According to HSE06 hybrid DFT, Ge3Si5 (R3m) (-1.6% uniaxial strain along [0001]) has a mean transverse strain of 0.268 %. According to MACE-MPA-0+D3(BJ) (machine-learned potential), Lu₄Sr₃O₉ (R32) has a shear modulus (Hill average) of 59.00 GPa, a Young's modulus (Hill average) of 152.4 GPa, an elastic constant C11 of 217.9 GPa, an elastic constant C12 of 97.73 GPa, an elastic constant C13 of 57.87 GPa and an elastic constant C33 of 237.3 GPa.